Q: What does r2SCAN+rVV10 give for the reaction Zn-O + HF → Zn-F + H-O of one molecule with one Zn-O bond in amorphous InGaZnO4 (at one 2.08 Å bond picked as typical, with the attacked Zn bonded to 5 O, and the leaving O to 3 Zn and 1 In at angles of 86°, 110° and 116° to the bond) (remark: a learned potential made the glass; the molecule falls apart with no barrier)?
A: The calculated gap of the cell at Γ (in the product) is 1.43 eV.

Task: estimate the r2SCAN+rVV10 result for a single Ag adatom on the Ru(0001) surface (unreacted with the surface) (remark: this method missed its lab check; the program warned about an electronic state).
Answer: binding energy against the free atom (positive if bound) 3.01 eV

Task: estimate the rev-vdW-DF2//r2SCAN+rVV10 result for acetone adsorbed on bare monoclinic WO3(001) (coverage 0.92 per nm², intact).
Answer: adsorption energy (negative if bound) -1.18 eV

Task: estimate the HSE06 + transition-state theory with a kT/h prefactor result for an O₂Si-back-bonded Si dangling bond near the SiO$_2$/Si(110) interface (1.4 Å into the amorphous SiO2 from interface 1, total charge +1, reaction: Si-H + H on an anion → bare Si + H2) (remark: one path at one site in one model; this method missed its lab check).
Answer: log10 of the zero-point-corrected forward rate per second (at 125 °C) 9.1, log10 of the zero-point-corrected forward rate per second (at 400 °C) 10.9, log10 of the zero-point-corrected reverse rate per second (at 125 °C) 9.0 and log10 of the zero-point-corrected reverse rate per second (at 400 °C) 10.8

Task: estimate the ωB97M(2)//PBE0-D3(BJ) result for the gas-phase reaction SiI3CH2CHCH2 → SiI2CH2CHCH2 + I (remark: not checked against measurements).
Answer: reaction enthalpy at 298 K 298.7 kJ/mol

Task: estimate the PBEsol with a finer k-mesh on r2SCAN+rVV10 geometries result for a (001)-oriented SrRuO$_3$/P4mm-BaTiO$_3$/SrRuO$_3$ heterostructure with SrO-terminated electrodes under short-circuit boundary conditions (17 cation planes thick, ending in TiO2, cubic perovskite SrRuO3 strained to fit the film, abrupt single-domain model, with Hf in place of all the outermost cations at its top interface) (remark: not checked against measurements).
Answer: energy difference between the polarities (polarized up minus down) 0.03 J/m²

Q: What does DFT (LDA) give for Hf-alloyed BaTiO$_3$ perovskite with 3 Hf on the Ti sublattice per 8 formula units (one quasi-random cell, stress-free, space group Cm, pseudocubic axes a ≤ b ≤ c) (remark: not checked against measurements; includes local shifts around the defects)?
A: The mean polar displacement of Ti along a is 0.045 Å, the mean polar displacement of Ti along b is 0.109 Å and the mean polar displacement of Ti along c is 0.109 Å.

Q: What does transition-state theory with Eckart tunneling on ωB97M-V//ωB97X-D3(BJ) give for the gas-phase protolysis CoCp2 + CH3OH → Co(CH3O)Cp + CpH (remark: this method missed its lab check on rates; needs a change of spin, so may be far slower)?
A: The log10 of the reaction probability per collision (100 °C, quartet path, high-pressure limit) is -13.7, the log10 of the reaction probability per collision (200 °C, quartet path, high-pressure limit) is -11.6, the log10 of the reaction probability per collision (300 °C, quartet path, high-pressure limit) is -10.2 and the log10 of the reaction probability per collision (400 °C, quartet path, high-pressure limit) is -9.2.

Q: What does r2SCAN-D4//PBE0-D3(BJ) give for the gas-phase reaction ZnH(OiPr) → ZnH2 + Me2CO (remark: not checked against measurements)?
A: The reaction enthalpy at 298 K is 96.5 kJ/mol.

Q: What does HISS give for an O$_2$_i molecule in a-In-Ga-Zn-O at an In:Ga:Zn atomic ratio of 2:1:3 (at a site beside a void where it rests at charge 0 as a triplet O2 molecule, with O bonded to no metal, and O bonded to no metal) (remark: a learned potential made the glass; not checked against measurements, and a related check on crystals missed; one site in one model)?
A: The effective correlation energy U is -0.36 eV.

Q: What does r2SCAN + SOC + Boltzmann transport give for beta′-ZnAg (No. 221) (remark: the same calculation in r2SCAN missed its lab check)?
A: The electron mean free path at 295 K, as ρλ over the phonon-limited resistivity is 15.0 nm and the current-weighted electron mean free path at 295 K is 15.5 nm.

Task: estimate the r2SCAN+rVV10 result for B$_\text{i}$ in trigonal Te (remark: the spin is unsure; a lower state may be missing).
Answer: unpaired electrons (charge +1) 0.0, unpaired electrons (charge 0) 1, unpaired electrons (charge -1) 0.0 and local moment on the B atom (charge 0, in its PAW sphere) 0.01 μB

Task: estimate the ωB97M-V//ωB97X-D3(BJ) result for the gas-phase dissociation AlMe(OMe)⁺ → AlMe⁺ + OCH3 (remark: not checked against measurements).
Answer: dissociation energy at 0 K 4.67 eV

Q: What does r2SCAN+rVV10 give for the reaction SnH4(g) → SnH3* + H* (dissociative adsorption) at two bonded surface atoms (bare Si and bare Si) on otherwise H-terminated Si(110) (1.25 nm² cell) (remark: this method missed its lab check on barriers)?
A: The activation barrier (from the adsorbed state) is 0.09 eV, the transition-state energy (relative to the separated reactants) is -0.52 eV and the reverse barrier is 2.18 eV.

Task: estimate the collision-limit rate theory on PBE0-D3(BJ)//ωB97X-D3(BJ) result for the ligand redistribution ScCl$_3$(g) + Si$_2$H$_6$(g) → ScHCl$_2$(g) + SiH$_3$SiH$_2$Cl(g) (remark: not checked against measurements; no saddle was found, and the real rate may be far lower).
Answer: log10 of an upper bound on the rate constant in cm³ molecule⁻¹ s⁻¹ (100 °C, high-pressure limit) -27.2, log10 of an upper bound on the rate constant in cm³ molecule⁻¹ s⁻¹ (200 °C, high-pressure limit) -23.1, log10 of an upper bound on the rate constant in cm³ molecule⁻¹ s⁻¹ (300 °C, high-pressure limit) -20.4 and log10 of an upper bound on the rate constant in cm³ molecule⁻¹ s⁻¹ (400 °C, high-pressure limit) -18.4

Q: What does r2SCAN+rVV10 give for tetragonal (P42/nmc) Hf0.75Zr0.25O2 with uncompensated vacancies on 1.56% of the O sites (stress-free, one quasi-random Hf24Zr8O63 cell) (remark: not checked against measurements)?
A: The mean optical permittivity is 5.02.